Computed values

## bare Au(111), ordered monolayer of the alkyne C6H10 (R-C≡CH → RCC* + ½ H2, R = butyl), 4.58 molecules per nm², 1 per cell
rev-vdW-DF2 results
remark: this kind of calculation missed its lab check; such tilts were far too large; without the herringbone reconstruction
tilt of the tails from the surface normal: 45 degrees

## bare tetragonal SrTiO3(001), SrO-ended, ordered monolayer of the amine C6H7N (R-NH2 → RNH2*, R = phenyl), 3.3 molecules per square nanometre, with 1 in the computational cell
rev-vdW-DF2 results
remark: this kind of calculation missed its lab check; such tilts were far too large
tilt of the tails from the surface normal: 55 degrees

## bare (0001) surface of θ-TaN ending in an Ta layer, ordered monolayer of the thiol C8H18S (R-SH → RS* + ½ H2, R = octyl), 4.48 molecules per square nanometre, with 1 in the computational cell
rev-vdW-DF2 results
remark: this kind of calculation missed its lab check; such tilts were far too large
tilt of the tails from the surface normal: 42 degrees

## clean Cu(100) single-crystal surface, ordered monolayer of the carboxylic acid C7H5F9O2 (R-COOH → RCOO* + ½ H2, R = 1H,1H,2H,2H-perfluorohexyl), 2.25 molecules per square nanometre, with 1 in the computational cell
rev-vdW-DF2 results
remark: this kind of calculation missed its lab check; such tilts were far too large
tilt of the tails from the surface normal: 67 degrees

## hexagonal 4H-SiC(0001) with one OH per top-layer Si, ordered monolayer of the aminosilane C14H16F17NSi (O-H* + R-SiMe2(NMe2) → O-SiMe2R* + HNMe2, R = 1H,1H,2H,2H-perfluorodecyl), 2.44 molecules per square nanometre, with 1 in the computational cell
rev-vdW-DF2 results
remark: this kind of calculation missed its lab check; on the hexagonally stacked one of this polytype's two terraces; such tilts were far too large
tilt of the tails from the surface normal: 47 degrees

## clean Ru(0001) single-crystal surface, ordered monolayer of the phosphonic acid C6H6F9O3P (R-PO(OH)2 → RPO3H* + ½ H2, R = 1H,1H,2H,2H-perfluorohexyl), 2.65 molecules per square nanometre, with 1 in the computational cell
rev-vdW-DF2 results
remark: this kind of calculation missed its lab check; such tilts were far too large
tilt of the tails from the surface normal: 61 degrees

## clean (10-10) facet of GaN, ordered monolayer of the amine C18H39N (R-NH2 → RNH2*, R = octadecyl), 3.04 molecules per square nanometre, with 1 in the computational cell
rev-vdW-DF2 results
remark: this kind of calculation missed its lab check; such tilts were far too large; protons moved, so the layer isn't quite the equation's product
tilt of the tails from the surface normal: 58 degrees

## clean Ag(111) single-crystal surface, ordered monolayer of the phosphonic acid C10H6F17O3P (R-PO(OH)2 → RPO3* + H2, R = 1H,1H,2H,2H-perfluorodecyl), 2.78 molecules per square nanometre, with 1 in the computational cell
rev-vdW-DF2 results
remark: this kind of calculation missed its lab check; such tilts were far too large
tilt of the tails from the surface normal: 49 degrees

## clean Re(0001) single-crystal surface, ordered monolayer of the amine C4H11N (R-NH2 → RNH2*, R = butyl), 5.08 molecules per square nanometre, with 1 in the computational cell
rev-vdW-DF2 results
remark: this kind of calculation missed its lab check; such tilts were far too large
tilt of the tails from the surface normal: 22 degrees

## bare rutile TiO2(110), ordered monolayer of the phosphonic acid C6H6F9O3P (R-PO(OH)2 → RPO3H* + H*, R = 1H,1H,2H,2H-perfluorohexyl, H* on a surface anion), 2.61 molecules per nm², 1 per cell
rev-vdW-DF2 results
remark: this kind of calculation missed its lab check; sensitive to the slab's thickness; such tilts were far too large
tilt of the tails from the surface normal: 57 degrees

## bare (1-102)-oriented α-Al2O3 substrate, ordered monolayer of the thiol C10H5F17S (R-SH → RS* + H*, R = 1H,1H,2H,2H-perfluorodecyl, H* on a surface anion), 2.05 molecules per square nanometre, with 1 in the computational cell
rev-vdW-DF2 results
remark: this kind of calculation missed its lab check; such tilts were far too large
tilt of the tails from the surface normal: 57 degrees